Calculations on N at the (10-12)[1-210] symmetric tilt grain boundary in hcp Ru (interstitial, 2.92 solute atoms per nm²) with r²SCAN yield a closest N-Ru approach of 1.95 Å, a Bader-analysis charge state of the nitrogen solute (negative = electrons gained) of -1.02 e and a grain boundary expansion relative to the clean boundary, measured along the boundary normal of 0.19 Å.